Ca2Cs2AsP (P4mm) | vdW-DF | ΔHf: -1.1 eV atom⁻¹
Ag2CsF3 (Immm) | PET-MAD-S 1.6 (machine-learned potential) | ΔHf: -1.7 eV atom⁻¹
AuCoBa2N (P4/mmm) | r2SCAN+rVV10 | ΔHf: -0.6 eV atom⁻¹
BeCsCl3 (C2/m) | r2SCAN+D4 (remark: doubtful: it includes the strain energy of another functional's geometry) | ΔHf: -2.0 eV atom⁻¹
AcRbTe2 (P63/mmc) | PBEsol | ΔHf: -1.5 eV atom⁻¹
TlMgAsCl6 (P312) | PBEsol | ΔHf: -1.2 eV atom⁻¹
PtCdAg2 (P-6m2) | r2SCAN | ΔHf: 0.0 eV atom⁻¹
Sc4As3Se (Cmmm) | r2SCAN | ΔHf: -1.7 eV atom⁻¹
HfCoZn (Cmcm) | LDA | ΔHf: -0.5 eV atom⁻¹
CdZn3SeS2Te (Cm) | HSE06 | ΔHf: -0.8 eV atom⁻¹
ZrSn3Te8 (P2/m) | HSE06 (remark: doubtful: it includes the strain energy of another functional's geometry) | ΔHf: -0.2 eV atom⁻¹
GaFe2Y2 (Immm) | PBEsol | ΔHf: -0.2 eV atom⁻¹
ZnPbSe2 (Cm) | HSE06 | ΔHf: -0.6 eV atom⁻¹
RbCsH4As2 (Pm) | BLYP | ΔHf: -0.4 eV atom⁻¹
GaYAs2 (P-4m2) | r2SCAN | ΔHf: -0.7 eV atom⁻¹
MoGeSi (P4/mmm) | HSE06 (remark: doubtful: it includes the strain energy of another functional's geometry) | ΔHf: -0.3 eV atom⁻¹